Computed values

We ran r²SCAN on the (11-20) face of rhombohedral Ag1 Co2 Cu1 (space group R3m, No. 160) (thickness t = 7.8 Å) and found that its magnetic moment is 0.95 μB/atom.
We ran HSE on NbCo5 (space group Cmmm) and found that its magnetic moment is 1.17 μB/atom.
We ran r²SCAN on the (101) face of tetragonal Al1 Mn1 (space group P4/mmm, No. 123) (thickness t = 12.8 Å) and found that its magnetic moment is 1.39 μB/atom.
We ran PBEsol+SOC on the (110) surface of L10 CoNi (space group P4/mmm) (5.1 Å film) and found that its magnetic moment is 1.26 μB/atom.
We ran GGA-PBEsol on the (101) face of tetragonal Ni1 Pd5 (space group P4/mmm, No. 123) (thickness t = 5.3 Å) and found that its magnetic moment is 0.44 μB/atom.
When the (010) face of orthorhombic Co1 Fe2 Ni3 (space group Cmmm, No. 65) (thickness t = 15.7 Å) is calculated with WC, the magnetic moment is 1.53 μB/atom.
When UCuPO (space group P4/nmm) is calculated with mBEEF, the magnetic moment is 0.50 μB/atom.
We ran HSE on the (110) face of cubic Co1 Ir1 Sc1 Sn1 (space group F-43m, No. 216) (thickness t = 8.9 Å) and found that its magnetic moment is 0.28 μB/atom.
We ran r²SCAN on the (11-20) face of rhombohedral Fe3 Mn1 Ni1 (space group R3m, No. 160) (thickness t = 4.8 Å) and found that its magnetic moment is 2.63 μB/atom.
When the (001) face of monoclinic Br4 Cl2 Ir1 K2 (space group C2/m, No. 12) (thickness t = 5.8 Å) is calculated with HSE, the magnetic moment is 0.11 μB/atom.
We ran HSE on tetragonal B2 Co2 Sm1 (space group I4/mmm, No. 139) and found that its magnetic moment is 1.05 μB/atom.
We ran BLYP on orthorhombic Co1 Hf1 In1 Ir1 (space group Imm2, No. 44) and found that its magnetic moment is 0.25 μB/atom.
When an atomically thin sheet of rhombohedral Te8 Ti3 V1 (space group R-3m, No. 166) (2-layer) is calculated with r²SCAN, the magnetic moment is 0.14 μB/atom.
We ran PBEsol+SOC on tetragonal Au2 Gd1 Si2 (space group I4/mmm, No. 139) and found that its magnetic moment is 1.37 μB/atom.
When the (100) face of tetragonal Ge2 Rh2 Sm1 (space group I4/mmm, No. 139) (thickness t = 4.1 Å) is calculated with HISS, the magnetic moment is 1.19 μB/atom.
We ran HSE on RhNi3 (space group I4/mmm) (remark: doubtful: the cells may be in different spin or electronic states, so their differences needn't come from the stated change) and found that its magnetic moment is 0.97 μB/atom.